1. amorphous InGaZnO_x (In/Ga/Zn molar ratio 5/1/6), In atom (bonded to 6 O; 3.95 Å from the defect) at an O vacancy holding one H (charge -1; as H on metal; the missing O was bonded to 3 In and 1 Ga; nearest metals In at 2.2 Å, In at 2.6 Å, Ga at 2.7 Å, In at 2.8 Å and In at 3.3 Å): LAK on r²SCAN geometries (remark: such values missed their lab check, which had only other elements; a learned potential made the glass; it may ionize in a larger cell; metals trap two of the electrons, and in HSE06 such forms are almost never as stable as charge +1) quadrupole coupling C_Q of ¹¹⁵In -187 MHz